DFT results

[optB88-vdW//rev-vdW-DF2] CH₃CH₂I* → CH₂CH₂I* + H* step on an Ru(0001) slab with 3.1 Me-amd per nm² already adsorbed, 1.59 nm² cell, Me-amd: N,N'-dimethylacetamidinate (remark: the same calculation in rev-vdW-DF2 missed its lab check on clean surfaces' barriers; only an estimate, as no saddle converged; a reactant or product has no intact minimum; the clean surface's cell may differ in width; the clean surface's value is doubtful; further bonds break past the saddle): ETS(covered) − ETS(clean), both relative to the gas phase = 1.54 eV